Calculated properties

According to LAK, Ba20Ca20Mg19Si3P38 (space group Cm) (spin polarisation off) has a density of 3.26 g/cm³.
At the DFT-HSE06 level, ThSiO4 (space group P21/c) shows a calculated least direct gap of 7.03 eV and a calculated band gap with spin-orbit coupling of 6.93 eV.
At the DFT-HSE06 level, monoclinic fergusonite LuNbO4 shows a formation energy of -3.25 eV per atom.
According to DFT-r2SCAN, the (100) surface of Na2ZnF4 (space group Fd-3m) has a surface energy of 0.57 J/m².
According to RPBE, Ba5As3 (0001) (space group P63/mcm) (remark: relaxed again to a volume 8% larger than its try's) has an adsorption energy of N by RPBE of 0.30 eV.
At the r2SCAN+rVV10 level, CdIn2SnN4 (space group Pmn21) shows a density of 6.94 g/cm³, an energy above competing phases of 37 meV/atom and a cohesive energy of 3.69 eV/atom.
At the DFT-PBEsol level, ThTaN3 (space group Pmn21) shows a formation energy of -1.59 eV per atom.
According to DFT-r2SCAN, Hf3ReSi3 (space group Cmcm) has a magnetic moment of 0.00 μB per atom.